Simulation summary

r2SCAN+rVV10 predicts that Mn_6/O-TiN(111) (full O layer on the next N sites) (lowest flat-lying form) (remark: an idealized termination) has a minimum Mn–Mn distance within the cluster of 2.90 Å, a distance to the nearest surface O atom of 2.08 Å, a net Bader charge of the cluster of 5.03 e, a m$_s$ of the cluster (Hirshfeld, net) of 0.7 μB and an E$_{adh}$, frozen free-cluster reference (positive = bound) of 10.53 eV.